Within RPBE//rev-vdW-DF2, adsorbed AlH₂(N(CH₃)₂) on NiAl(100) with Al termination (remark: the same calculation in rev-vdW-DF2 missed its lab check) is found to have an adsorption energy (negative values indicate binding) of -2.05 eV and a formation energy (reference phases: Al(s), CH₄(g), NH₃(g), H₂(g)) of 0.72 eV.
N2H4 adsorbed on Mo(110) precovered with 1.7 C6H6 per nm² (1.75 nm² cell) was studied in rev-vdW-DF2 (remark: this method missed its lab check on clean surfaces), where its adsorption energy (negative values indicate binding) equals -1.38 eV.